LiZn(CO3)(OH) (Pmn21), Al on Zn's site by r2SCAN with HSE06 band edges (remark: further charges may be stable) → unpaired electron count at charge +1 0.00, unpaired electron count at charge 0 1
Sr4Se3S (R-3m), N substitutional on Se, Wyckoff position 6c at (0, 0, 0.25) by r2SCAN+rVV10 with HSE06 band edges → unpaired electron count at charge +1 2, unpaired electron count at charge 0 1, unpaired electron count at charge -1 0.00
Sr2Bi2O7 (Imma), Cr substitutional on Bi, Wyck. 4b, frac. coords. 0 0 0.5 by r2SCAN with HSE06 band edges (remark: further charges may be stable) → unpaired electron count at charge +1 0.00, unpaired electron count at charge 0 1
VO(PO4) (P4/n), F substitutional on O, Wyckoff site 8g, x = 0.05, y = 0.73, z = 0.78 by r2SCAN+rVV10 with HSE06 band edges (remark: further charges may be stable) → unpaired electron count at charge +1 0.00, unpaired electron count at charge 0 1
Bi2Mg4O9 (P-3c1), O vacancy, site 12g at 0.03 0.37 0.92 by r2SCAN with HSE06 band edges (remark: further charges may be stable) → unpaired electron count at charge +2 0.00, unpaired electron count at charge +1 1, unpaired electron count at charge 0 0.00
rhombohedral GeTe, Zn in an interstitial position by r2SCAN+rVV10 with HSE06 band edges → unpaired electron count at charge +2 0.00, unpaired electron count at charge +1 1
Na3Sn2ClF6 (R-3c), Sb substitutional on Sn by r2SCAN with HSE06 band edges → unpaired electron count at charge +1 0.00, unpaired electron count at charge 0 1, unpaired electron count at charge -1 0.00
chalcopyrite-type ZnSnSb2, Eu substitutional on Zn by r2SCAN+rVV10 with HSE06 band edges → unpaired electron count at charge 0 7
Cu10Te4S13 (Cm), Cu on the Te site, 2a (0.21, 0, 0.53) by r2SCAN with HSE06 band edges (remark: further charges may be stable) → unpaired electron count at charge 0 3, unpaired electron count at charge -2 1
Sr3P14 (P2_1/c), C substitutional on P, on the 4e position, fractional coordinates 0.25, 0.0, 0.68 by r2SCAN with HSE06 band edges → unpaired electron count at charge +1 0.00, unpaired electron count at charge 0 1, unpaired electron count at charge -1 0.00
Li4WO5 (P-1), Li vacancy, Wyckoff position 1f (0.5, 0, 0.5) by r2SCAN with HSE06 band edges → unpaired electron count at charge +1 0.00, unpaired electron count at charge 0 1, unpaired electron count at charge -1 0.00
Cu3NbSe2S2 (Cmm2), F substitutional on S by r2SCAN with HSE06 band edges → unpaired electron count at charge +1 0.00, unpaired electron count at charge 0 1, unpaired electron count at charge -1 0.00
MgTa2O6 (P4_2/mnm), O vacancy, 8j site at (0.3, 0.3, 0.32) by r2SCAN with HSE06 band edges (remark: further charges may be stable) → unpaired electron count at charge +2 0.00, unpaired electron count at charge +1 1, unpaired electron count at charge 0 0.00
MgZnSe2 (R3m), Fe on Mg's site by r2SCAN+rVV10 with HSE06 band edges → unpaired electron count at charge +1 5, unpaired electron count at charge 0 4
orthorhombic Al2Mo3O12, Mg substitutional on Al by r2SCAN with HSE06 band edges → unpaired electron count at charge +1 0.00, unpaired electron count at charge 0 1, unpaired electron count at charge -1 0.00
CaSc2O4 (Cmcm), Fe substitutional on Sc by r2SCAN with HSE06 band edges (remark: further charges may be stable) → unpaired electron count at charge +2 3, unpaired electron count at charge +1 4, unpaired electron count at charge 0 5, unpaired electron count at charge -1 4